DFT results

Q: What does HSE06 on r2SCAN geometries give for an O vacancy (charge +1; the missing O was bonded to 2 Ga and 2 Zn; nearest metals Zn at 1.8 Å, Ga at 2.1 Å, Ga at 2.4 Å, Zn at 2.6 Å and Ga at 3.1 Å) in low-density amorphous InGaZnO<sub>4</sub> (5.53 g/cm³) (remark: not checked against measurements; a learned potential made the glass; this form is never the stable one in HSE06)?
A: The standard deviation of the complete electron paramagnetic resonance line shape from hyperfine coupling to indium, gallium and hydrogen nuclei is 58.6 mT, the overall ESR hyperfine broadening from In, Ga and H nuclei (standard deviation σ, single dominant nucleus excluded) is 2.4 mT and the unpaired-spin participation ratio relative to the cell size (about 170 atoms) is 0.037.